Relaxed structures from a DFT study of Sc on Pd's site at the 1/2⟨110⟩ edge dislocation in Pd (Fm-3m)

They can include metastable forms and reference structures, such as a clean host or a free molecule. Learned potentials proposed many of the starting structures, and made any amorphous part.

The defect in the dipole's cell (Pd743Sc), relaxed in PBEsol with the first 502 atoms held:
744
Lattice="42.7653 0 0 0.0709 26.8455 2.3746 0 0 9.4982" pbc="T T T"
Pd 19.952 1.072 0.744
Pd 17.099 1.223 0.717
Pd 42.672 1.163 0.729
Pd 2.759 1.301 0.702
Pd 5.615 1.403 0.681
Pd 8.49 1.445 0.675
Pd 11.375 1.429 0.677
Pd 14.242 1.353 0.69
Pd 28.56 7.422 0.691
Pd 31.296 7.415 0.692
Pd 34.032 7.45 0.688
Pd 25.825 7.469 0.686
Pd 36.768 7.527 0.678
Pd 23.094 7.56 0.677
Pd 17.703 7.836 0.699
Pd 2.09 7.926 0.721
Pd 25.638 0.809 0.789
Pd 22.799 0.926 0.769
Pd 15.075 7.994 0.783
Pd 4.701 8.055 0.832
Pd 12.482 8.064 0.921
Pd 9.889 8.043 1.013
Pd 7.291 8.064 0.969
Pd 1.243 3.424 1.444
Pd 15.761 3.484 1.424
Pd 4.111 3.552 1.403
Pd 7.01 3.616 1.367
Pd 9.948 3.619 1.358
Pd 12.875 3.589 1.381
Pd 29.904 2.946 1.537
Pd 27.099 2.981 1.532
Pd 32.707 2.965 1.535
Pd 35.514 3.035 1.523
Pd 24.288 3.066 1.517
Pd 38.33 3.146 1.502
Pd 21.464 3.19 1.493
Pd 18.623 3.336 1.463
Pd 41.16 3.28 1.475
Pd 27.237 9.691 1.487
Pd 24.538 9.759 1.493
Pd 21.853 9.876 1.502
Pd 19.187 10.027 1.525
Pd 40.721 9.968 1.505
Pd 0.616 10.122 1.538
Pd 16.535 10.191 1.566
Pd 3.267 10.27 1.586
Pd 5.924 10.349 1.65
Pd 13.882 10.313 1.624
Pd 22.004 16.691 1.582
Pd 19.348 16.853 1.617
Pd 16.674 16.993 1.633
Pd 3.171 17.056 1.639
Pd 5.872 17.128 1.643
Pd 11.281 17.143 1.644
Pd 13.982 17.092 1.639
Pd 8.577 17.154 1.645
Pd 11.226 10.348 1.686
Pd 8.577 10.352 1.699
Pd 8.475 5.786 1.98
Pd 11.438 5.781 2
Pd 14.426 5.729 2.107
Pd 5.493 5.775 2.059
Pd 39.642 5.413 2.242
Pd 20.17 5.457 2.229
Pd 42.453 5.544 2.21
Pd 17.334 5.599 2.187
Pd 2.546 5.68 2.16
Pd 25.754 5.236 2.28
Pd 28.529 5.183 2.29
Pd 31.3 5.176 2.292
Pd 34.073 5.216 2.284
Pd 22.97 5.331 2.259
Pd 36.852 5.298 2.267
Pd 23.247 12.076 2.317
Pd 20.579 12.222 2.337
Pd 4.317 26.004 2.342
Pd 12.827 26.043 2.337
Pd 7.152 26.075 2.332
Pd 9.99 26.089 2.332
Pd 17.918 12.384 2.362
Pd 1.894 12.47 2.375
Pd 15.253 12.525 2.39
Pd 4.564 12.58 2.404
Pd 7.238 12.622 2.434
Pd 9.909 12.623 2.443
Pd 12.581 12.602 2.422
Pd 20.831 19.043 2.447
Pd 4.473 19.346 2.444
Pd 15.414 19.299 2.449
Pd 7.209 19.397 2.438
Pd 9.945 19.406 2.438
Pd 12.681 19.374 2.441
Pd 24.215 25.512 2.43
Pd 21.361 25.654 2.402
Pd 18.509 25.806 2.376
Pd 1.48 25.888 2.362
Pd 15.665 25.943 2.352
Pd 18.136 19.185 2.457
Pd 9.933 1.444 3.05
Pd 21.734 7.62 3.048
Pd 38.132 7.58 3.047
Pd 40.849 7.706 3.042
Pd 21.376 0.997 3.132
Pd 18.526 1.148 3.105
Pd 41.248 1.09 3.115
Pd 1.333 1.235 3.09
Pd 15.671 1.293 3.078
Pd 4.186 1.359 3.065
Pd 7.05 1.432 3.051
Pd 12.811 1.399 3.056
Pd 27.192 7.44 3.064
Pd 29.928 7.414 3.066
Pd 32.664 7.428 3.065
Pd 24.458 7.51 3.056
Pd 35.4 7.484 3.058
Pd 0.767 7.849 3.065
Pd 19.036 7.759 3.056
Pd 16.382 7.917 3.107
Pd 3.401 8 3.143
Pd 21.947 14.417 3.14
Pd 27.057 0.769 3.169
Pd 24.219 0.863 3.154
Pd 13.777 8.047 3.224
Pd 19.286 14.579 3.166
Pd 16.62 14.729 3.186
Pd 3.207 14.797 3.197
Pd 13.942 14.833 3.203
Pd 5.89 14.87 3.212
Pd 8.575 14.893 3.223
Pd 11.259 14.882 3.219
Pd 3.027 21.535 3.233
Pd 16.91 21.475 3.249
Pd 5.805 21.612 3.218
Pd 8.577 21.646 3.212
Pd 11.348 21.633 3.215
Pd 14.124 21.575 3.226
Pd 5.997 8.076 3.279
Pd 22.554 21.204 3.323
Pd 19.713 21.346 3.279
Pd 8.589 8.047 3.383
Pd 11.187 8.053 3.356
Pd 8.476 3.621 3.733
Pd 11.417 3.611 3.74
Pd 17.194 3.412 3.819
Pd 42.581 3.352 3.835
Pd 2.674 3.493 3.799
Pd 14.322 3.546 3.776
Pd 5.555 3.595 3.758
Pd 31.305 2.949 3.912
Pd 25.695 3.018 3.901
Pd 28.502 2.957 3.91
Pd 34.11 2.994 3.905
Pd 22.878 3.124 3.88
Pd 36.921 3.086 3.888
Pd 39.743 3.211 3.863
Pd 20.046 3.261 3.853
Pd 25.887 9.719 3.865
Pd 23.193 9.812 3.871
Pd 20.518 9.949 3.886
Pd 42.053 10.044 3.894
Pd 17.86 10.109 3.918
Pd 1.941 10.2 3.935
Pd 4.595 10.321 3.991
Pd 12.553 10.34 4.032
Pd 15.209 10.262 3.968
Pd 20.678 16.774 3.976
Pd 18.014 16.927 4.001
Pd 15.33 17.049 4.011
Pd 4.52 17.098 4.015
Pd 7.224 17.146 4.019
Pd 12.632 17.124 4.016
Pd 9.929 17.153 4.02
Pd 21.264 23.466 4.046
Pd 18.42 23.614 4.015
Pd 1.553 23.69 3.998
Pd 15.594 23.741 3.99
Pd 4.367 23.796 3.978
Pd 12.782 23.831 3.973
Pd 7.174 23.86 3.968
Pd 9.977 23.872 3.967
Pd 9.901 10.349 4.076
Pd 7.252 10.355 4.055
Pd 6.989 5.788 4.382
Pd 9.954 5.783 4.352
Pd 12.933 5.767 4.423
Pd 4.006 5.738 4.491
Pd 15.892 5.67 4.529
Pd 24.363 5.279 4.645
Pd 21.572 5.391 4.62
Pd 38.245 5.352 4.63
Pd 18.758 5.527 4.585
Pd 41.043 5.477 4.601
Pd 1.108 5.613 4.563
Pd 27.142 5.204 4.661
Pd 29.914 5.174 4.666
Pd 32.686 5.19 4.664
Pd 35.461 5.252 4.652
Pd 24.585 12.019 4.683
Pd 21.912 12.145 4.7
Pd 19.249 12.303 4.723
Pd 0.562 12.397 4.736
Pd 42.824 25.82 4.747
Pd 17.086 25.878 4.738
Pd 2.899 25.951 4.726
Pd 5.735 26.046 4.71
Pd 14.246 25.999 4.718
Pd 8.571 26.089 4.706
Pd 11.409 26.073 4.708
Pd 3.228 12.533 4.763
Pd 16.587 12.46 4.75
Pd 5.901 12.609 4.794
Pd 8.574 12.625 4.817
Pd 11.244 12.617 4.81
Pd 13.917 12.572 4.78
Pd 22.162 18.965 4.8
Pd 19.489 19.117 4.83
Pd 16.778 19.246 4.829
Pd 3.105 19.305 4.824
Pd 14.048 19.342 4.819
Pd 5.841 19.377 4.815
Pd 8.577 19.406 4.812
Pd 11.313 19.395 4.813
Pd 22.787 25.58 4.791
Pd 19.934 25.73 4.764
Pd 5.615 1.403 5.43
Pd 8.49 1.445 5.424
Pd 11.375 1.429 5.426
Pd 14.242 1.353 5.44
Pd 28.56 7.422 5.44
Pd 31.296 7.415 5.441
Pd 34.032 7.45 5.437
Pd 25.825 7.469 5.435
Pd 36.768 7.527 5.427
Pd 23.094 7.56 5.426
Pd 39.493 7.641 5.417
Pd 20.381 7.686 5.423
Pd 17.703 7.836 5.448
Pd 42.196 7.776 5.423
Pd 25.638 0.809 5.538
Pd 22.799 0.926 5.518
Pd 19.952 1.072 5.493
Pd 17.099 1.223 5.466
Pd 42.672 1.163 5.478
Pd 2.759 1.301 5.452
Pd 2.09 7.926 5.47
Pd 15.075 7.994 5.532
Pd 23.279 14.343 5.501
Pd 20.617 14.498 5.528
Pd 4.701 8.055 5.581
Pd 1.869 14.739 5.564
Pd 17.954 14.658 5.551
Pd 4.548 14.841 5.579
Pd 15.282 14.788 5.569
Pd 7.233 14.886 5.593
Pd 9.917 14.891 5.597
Pd 12.601 14.864 5.586
Pd 18.308 21.413 5.638
Pd 15.515 21.529 5.611
Pd 4.417 21.579 5.599
Pd 7.191 21.635 5.588
Pd 9.963 21.645 5.587
Pd 12.735 21.609 5.594
Pd 7.291 8.064 5.718
Pd 12.482 8.064 5.67
Pd 21.126 21.276 5.673
Pd 9.889 8.043 5.763
Pd 7.01 3.616 6.116
Pd 9.948 3.619 6.107
Pd 12.875 3.589 6.13
Pd 21.464 3.19 6.242
Pd 18.623 3.336 6.212
Pd 41.16 3.28 6.225
Pd 1.243 3.424 6.193
Pd 15.761 3.484 6.173
Pd 4.111 3.552 6.153
Pd 27.237 9.691 6.236
Pd 24.538 9.759 6.242
Pd 29.904 2.946 6.286
Pd 27.099 2.981 6.281
Pd 32.707 2.965 6.284
Pd 35.514 3.035 6.272
Pd 24.288 3.066 6.266
Pd 38.33 3.146 6.251
Pd 21.853 9.876 6.251
Pd 19.187 10.027 6.274
Pd 40.721 9.968 6.254
Pd 0.616 10.122 6.287
Pd 16.535 10.191 6.316
Pd 3.267 10.27 6.336
Pd 22.004 16.691 6.331
Pd 5.771 23.834 6.346
Pd 8.575 23.873 6.341
Pd 11.379 23.858 6.343
Pd 5.924 10.349 6.399
Pd 11.226 10.348 6.435
Pd 13.882 10.313 6.373
Pd 8.577 10.352 6.448
Pd 19.348 16.853 6.366
Pd 16.674 16.993 6.382
Pd 3.171 17.056 6.388
Pd 5.872 17.128 6.392
Pd 11.281 17.143 6.393
Pd 13.982 17.092 6.388
Pd 8.577 17.154 6.395
Pd 22.693 23.391 6.439
Pd 19.839 23.541 6.404
Pd 2.961 23.748 6.362
Pd 17.005 23.681 6.376
Pd 14.187 23.792 6.355
Pd 8.475 5.786 6.729
Pd 11.438 5.781 6.749
Pd 5.493 5.775 6.808
Pd 17.334 5.599 6.937
Pd 2.546 5.68 6.909
Pd 14.426 5.729 6.856
Pd 25.754 5.236 7.029
Pd 28.529 5.183 7.039
Pd 31.3 5.176 7.041
Pd 34.073 5.216 7.034
Pd 22.97 5.331 7.008
Pd 36.852 5.298 7.016
Pd 39.642 5.413 6.991
Pd 20.17 5.457 6.978
Pd 42.453 5.544 6.959
Pd 23.247 12.076 7.066
Pd 20.579 12.222 7.086
Pd 17.918 12.384 7.111
Pd 1.894 12.47 7.124
Pd 15.253 12.525 7.139
Pd 18.509 25.806 7.125
Pd 1.48 25.888 7.111
Pd 15.665 25.943 7.102
Pd 4.317 26.004 7.091
Pd 12.827 26.043 7.086
Pd 7.152 26.075 7.082
Pd 9.99 26.089 7.081
Pd 4.564 12.58 7.153
Pd 7.238 12.622 7.183
Pd 9.909 12.623 7.192
Pd 12.581 12.602 7.171
Pd 20.831 19.043 7.196
Pd 18.136 19.185 7.206
Pd 4.473 19.346 7.193
Pd 15.414 19.299 7.198
Pd 7.209 19.397 7.187
Pd 9.945 19.406 7.187
Pd 12.681 19.374 7.19
Pd 24.215 25.512 7.179
Pd 21.361 25.654 7.152
Pd 1.333 1.235 7.839
Pd 15.671 1.293 7.827
Pd 4.186 1.359 7.814
Pd 7.05 1.432 7.799
Pd 9.933 1.444 7.799
Pd 12.811 1.399 7.805
Pd 27.192 7.44 7.813
Pd 29.928 7.414 7.815
Pd 32.664 7.428 7.814
Pd 24.458 7.51 7.805
Pd 35.4 7.484 7.807
Pd 21.734 7.62 7.797
Pd 38.132 7.58 7.796
Pd 40.849 7.706 7.791
Pd 0.767 7.849 7.814
Pd 19.036 7.759 7.804
Pd 27.057 0.769 7.918
Pd 24.219 0.863 7.903
Pd 21.376 0.997 7.88
Pd 18.526 1.148 7.854
Pd 41.248 1.09 7.864
Pd 16.382 7.917 7.856
Pd 3.401 8 7.892
Pd 21.947 14.417 7.889
Pd 19.286 14.579 7.915
Pd 16.62 14.729 7.935
Pd 3.207 14.797 7.946
Pd 13.777 8.047 7.973
Pd 5.997 8.076 8.028
Pd 13.942 14.833 7.953
Pd 5.89 14.87 7.961
Pd 8.575 14.893 7.972
Pd 11.259 14.883 7.968
Pd 19.713 21.346 8.029
Pd 3.027 21.535 7.982
Pd 16.91 21.475 7.998
Pd 5.805 21.612 7.967
Pd 8.577 21.646 7.961
Pd 11.348 21.633 7.964
Pd 14.124 21.575 7.975
Pd 8.589 8.047 8.132
Pd 11.187 8.053 8.105
Pd 22.554 21.204 8.073
Pd 2.674 3.493 8.548
Pd 14.322 3.546 8.525
Pd 5.555 3.595 8.507
Pd 8.476 3.621 8.482
Pd 11.417 3.611 8.489
Pd 22.878 3.124 8.629
Pd 36.921 3.086 8.637
Pd 39.743 3.211 8.612
Pd 20.046 3.261 8.602
Pd 17.194 3.412 8.568
Pd 42.581 3.352 8.584
Pd 25.887 9.719 8.614
Pd 23.193 9.812 8.62
Pd 20.518 9.949 8.635
Pd 42.053 10.044 8.642
Pd 31.305 2.949 8.66
Pd 25.695 3.018 8.65
Pd 28.502 2.957 8.659
Pd 34.11 2.994 8.654
Pd 17.86 10.109 8.667
Pd 1.941 10.2 8.684
Pd 4.595 10.321 8.74
Pd 15.209 10.262 8.717
Pd 20.678 16.774 8.725
Pd 18.014 16.927 8.75
Pd 1.553 23.69 8.748
Pd 15.594 23.741 8.739
Pd 4.367 23.796 8.727
Pd 12.782 23.831 8.722
Pd 7.174 23.86 8.717
Pd 9.977 23.872 8.716
Pd 9.901 10.349 8.825
Pd 12.553 10.34 8.781
Pd 7.252 10.355 8.804
Pd 15.33 17.049 8.76
Pd 4.52 17.098 8.764
Pd 7.224 17.146 8.768
Pd 12.632 17.124 8.765
Pd 9.929 17.153 8.769
Pd 21.264 23.466 8.795
Pd 18.42 23.614 8.764
Pd 6.989 5.788 9.131
Pd 9.954 5.783 9.101
Pd 4.006 5.738 9.24
Pd 12.933 5.767 9.172
Pd 18.758 5.527 9.334
Pd 1.108 5.613 9.312
Pd 15.892 5.67 9.278
Pd 27.142 5.204 9.41
Pd 29.914 5.174 9.415
Pd 32.686 5.19 9.413
Pd 24.363 5.279 9.394
Pd 35.461 5.252 9.401
Pd 21.572 5.391 9.368
Pd 38.245 5.352 9.379
Pd 41.043 5.477 9.35
Pd 24.585 12.02 9.431
Pd 21.912 12.145 9.449
Pd 19.249 12.303 9.472
Pd 0.562 12.397 9.485
Pd 3.228 12.533 9.512
Pd 16.587 12.46 9.499
Pd 5.901 12.609 9.543
Pd 13.917 12.572 9.529
Pd 22.162 18.965 9.549
Pd 22.787 25.58 9.54
Pd 19.934 25.73 9.513
Pd 42.824 25.82 9.496
Pd 17.086 25.878 9.487
Pd 2.899 25.951 9.474
Pd 5.735 26.046 9.459
Pd 14.246 25.999 9.467
Pd 8.571 26.089 9.455
Pd 11.409 26.073 9.457
Pd 8.574 12.625 9.566
Pd 11.244 12.617 9.559
Pd 19.489 19.117 9.579
Pd 16.778 19.246 9.578
Pd 3.105 19.305 9.573
Pd 14.048 19.342 9.568
Pd 5.841 19.377 9.564
Pd 8.577 19.406 9.561
Pd 11.313 19.395 9.562
Pd 39.493 7.641 10.166
Pd 20.381 7.686 10.172
Pd 42.196 7.776 10.172
Pd 23.279 14.343 10.25
Pd 20.617 14.498 10.277
Pd 1.869 14.739 10.313
Pd 17.954 14.658 10.3
Pd 4.548 14.841 10.328
Pd 15.282 14.788 10.318
Pd 7.233 14.886 10.342
Pd 9.917 14.891 10.346
Pd 12.601 14.864 10.335
Pd 4.417 21.579 10.348
Pd 7.191 21.635 10.337
Pd 9.963 21.645 10.336
Pd 12.735 21.609 10.343
Pd 21.126 21.276 10.422
Pd 18.308 21.413 10.386
Pd 15.515 21.529 10.36
Pd 2.961 23.748 11.111
Pd 17.005 23.681 11.125
Pd 5.771 23.834 11.095
Pd 14.187 23.792 11.104
Pd 8.575 23.873 11.09
Pd 11.379 23.858 11.092
Pd 22.693 23.391 11.188
Pd 19.839 23.541 11.153
Pd 28.472 0.746 0.798
Pd 31.312 0.738 0.797
Pd 34.15 0.784 0.793
Pd 36.985 0.883 0.776
Pd 39.825 1.016 0.753
Pd 29.941 9.666 1.483
Pd 32.646 9.68 1.485
Pd 35.348 9.732 1.488
Pd 38.043 9.828 1.492
Pd 24.655 16.542 1.531
Pd 27.314 16.474 1.467
Pd 35.276 16.515 1.507
Pd 37.935 16.625 1.564
Pd 40.589 16.79 1.605
Pd 0.489 16.938 1.628
Pd 28.663 18.764 2.143
Pd 31.296 18.781 2.115
Sc 33.902 18.816 2.203
Pd 28.609 11.935 2.283
Pd 31.293 11.932 2.28
Pd 25.926 11.977 2.299
Pd 33.977 11.965 2.291
Pd 36.66 12.033 2.307
Pd 39.333 12.162 2.321
Pd 41.997 12.318 2.346
Pd 26.076 18.763 2.269
Pd 36.485 18.816 2.35
Pd 23.479 18.882 2.389
Pd 39.137 18.981 2.434
Pd 35.697 25.472 2.438
Pd 38.549 25.598 2.411
Pd 41.399 25.746 2.384
Pd 41.807 19.131 2.458
Pd 1.745 19.255 2.454
Pd 27.07 25.415 2.453
Pd 29.942 25.387 2.46
Pd 32.833 25.401 2.455
Pd 38.405 0.947 3.14
Pd 27.288 14.213 3.078
Pd 29.96 14.2 3.057
Pd 32.629 14.215 3.066
Pd 24.614 14.281 3.111
Pd 35.303 14.256 3.098
Pd 37.973 14.36 3.126
Pd 29.891 0.735 3.174
Pd 32.731 0.753 3.17
Pd 35.568 0.828 3.161
Pd 40.637 14.514 3.152
Pd 0.535 14.669 3.178
Pd 37.312 21.146 3.346
Pd 40.188 21.291 3.293
Pd 0.237 21.426 3.26
Pd 25.467 21.078 3.41
Pd 28.451 21.037 3.513
Pd 31.405 21.042 3.532
Pd 34.337 21.067 3.494
Pd 28.641 16.471 3.813
Pd 31.293 16.483 3.799
Pd 33.945 16.497 3.844
Pd 28.589 9.675 3.859
Pd 31.293 9.67 3.858
Pd 33.997 9.701 3.86
Pd 36.697 9.775 3.864
Pd 39.385 9.895 3.87
Pd 25.983 16.496 3.874
Pd 23.329 16.61 3.933
Pd 36.604 16.56 3.911
Pd 39.26 16.708 3.961
Pd 41.919 16.868 3.994
Pd 1.828 17.002 4.01
Pd 41.485 23.556 4.025
Pd 27.009 23.223 4.132
Pd 32.853 23.229 4.147
Pd 24.125 23.32 4.087
Pd 35.779 23.288 4.101
Pd 38.635 23.406 4.057
Pd 29.928 23.209 4.155
Pd 29.977 18.78 4.483
Pd 32.587 18.768 4.523
Pd 27.378 18.753 4.571
Pd 29.951 11.931 4.653
Pd 32.635 11.942 4.658
Pd 27.267 11.951 4.665
Pd 35.319 11.989 4.673
Pd 37.998 12.093 4.688
Pd 40.666 12.24 4.707
Pd 24.784 18.809 4.711
Pd 35.189 18.777 4.663
Pd 37.8 18.902 4.766
Pd 40.455 19.06 4.826
Pd 0.386 19.197 4.834
Pd 28.503 25.391 4.834
Pd 31.385 25.39 4.832
Pd 34.27 25.429 4.823
Pd 25.641 25.455 4.819
Pd 37.129 25.535 4.803
Pd 39.976 25.671 4.772
Pd 28.624 14.202 5.439
Pd 31.295 14.202 5.432
Pd 28.473 0.745 5.548
Pd 31.313 0.735 5.546
Pd 34.15 0.783 5.541
Pd 36.985 0.882 5.526
Pd 39.825 1.017 5.503
Pd 25.95 14.238 5.47
Pd 33.967 14.213 5.461
Pd 36.64 14.296 5.487
Pd 39.306 14.435 5.514
Pd 41.967 14.595 5.54
Pd 41.598 21.36 5.65
Pd 1.633 21.484 5.621
Pd 23.998 21.133 5.734
Pd 38.765 21.218 5.688
Pd 26.962 21.045 5.844
Pd 35.868 21.092 5.776
Pd 29.924 21.036 5.902
Pd 32.871 21.04 5.892
Pd 29.941 9.667 6.231
Pd 32.645 9.678 6.233
Pd 35.349 9.73 6.236
Pd 38.043 9.829 6.24
Pd 27.314 16.475 6.216
Pd 29.966 16.473 6.173
Pd 32.618 16.474 6.191
Pd 24.656 16.542 6.281
Pd 35.277 16.506 6.253
Pd 37.933 16.628 6.312
Pd 40.586 16.791 6.355
Pd 0.487 16.94 6.378
Pd 40.062 23.482 6.416
Pd 0.138 23.626 6.385
Pd 28.467 23.208 6.522
Pd 31.398 23.21 6.524
Pd 34.325 23.231 6.495
Pd 25.564 23.261 6.485
Pd 37.206 23.337 6.457
Pd 28.673 18.766 6.891
Pd 31.27 18.771 6.871
Pd 28.609 11.935 7.031
Pd 31.293 11.93 7.028
Pd 25.925 11.977 7.048
Pd 33.977 11.953 7.042
Pd 26.083 18.763 7.017
Pd 33.884 18.752 6.959
Pd 36.66 12.032 7.055
Pd 39.334 12.161 7.07
Pd 41.998 12.319 7.095
Pd 36.498 18.823 7.089
Pd 23.479 18.883 7.138
Pd 41.4 25.746 7.134
Pd 39.119 18.984 7.182
Pd 41.796 19.132 7.208
Pd 1.743 19.255 7.204
Pd 27.071 25.414 7.203
Pd 29.947 25.381 7.208
Pd 32.834 25.398 7.198
Pd 35.697 25.47 7.188
Pd 38.552 25.599 7.163
Pd 27.287 14.213 7.827
Pd 29.959 14.196 7.805
Pd 32.629 14.203 7.817
Pd 35.304 14.247 7.848
Pd 29.893 0.733 7.921
Pd 32.732 0.753 7.919
Pd 35.567 0.827 7.909
Pd 38.403 0.946 7.889
Pd 24.614 14.282 7.86
Pd 37.976 14.356 7.874
Pd 40.637 14.515 7.901
Pd 0.535 14.67 7.927
Pd 40.186 21.291 8.044
Pd 0.235 21.425 8.009
Pd 37.322 21.146 8.103
Pd 34.364 21.044 8.214
Pd 25.47 21.077 8.16
Pd 28.452 21.035 8.263
Pd 31.391 21.038 8.269
Pd 28.589 9.673 8.608
Pd 31.293 9.666 8.606
Pd 33.997 9.699 8.61
Pd 36.697 9.772 8.612
Pd 39.385 9.893 8.619
Pd 25.985 16.496 8.623
Pd 28.643 16.47 8.565
Pd 31.293 16.47 8.552
Pd 33.946 16.483 8.597
Pd 23.33 16.61 8.682
Pd 36.608 16.552 8.661
Pd 39.259 16.71 8.711
Pd 41.917 16.868 8.743
Pd 1.828 17.002 8.758
Pd 24.126 23.32 8.836
Pd 38.633 23.407 8.809
Pd 41.485 23.556 8.774
Pd 27.011 23.223 8.88
Pd 29.934 23.207 8.903
Pd 32.867 23.22 8.88
Pd 35.761 23.272 8.852
Pd 29.977 18.775 9.245
Pd 27.377 18.753 9.322
Pd 32.588 18.768 9.268
Pd 27.266 11.95 9.413
Pd 29.949 11.923 9.401
Pd 32.635 11.938 9.408
Pd 35.319 11.988 9.423
Pd 38 12.084 9.435
Pd 35.189 18.759 9.403
Pd 40.667 12.238 9.455
Pd 24.784 18.809 9.459
Pd 37.798 18.901 9.527
Pd 37.122 25.529 9.549
Pd 39.975 25.671 9.522
Pd 40.453 19.06 9.576
Pd 0.385 19.196 9.581
Pd 28.508 25.389 9.581
Pd 31.392 25.384 9.579
Pd 34.267 25.425 9.572
Pd 25.642 25.455 9.567
Pd 25.95 14.238 10.219
Pd 28.623 14.199 10.188
Pd 31.289 14.189 10.179
Pd 33.965 14.228 10.206
Pd 36.645 14.282 10.233
Pd 39.308 14.432 10.262
Pd 41.968 14.594 10.289
Pd 38.759 21.217 10.443
Pd 41.599 21.36 10.399
Pd 1.633 21.484 10.369
Pd 23.997 21.133 10.482
Pd 35.839 21.089 10.528
Pd 26.962 21.045 10.593
Pd 32.833 21.052 10.62
Pd 29.922 21.039 10.656
Pd 29.97 16.472 10.925
Pd 32.622 16.49 10.944
Pd 0.137 23.626 11.134
Pd 25.564 23.261 11.233
Pd 37.199 23.335 11.202
Pd 40.061 23.481 11.163
Pd 28.466 23.211 11.271
Pd 31.39 23.221 11.284
Pd 34.313 23.231 11.252
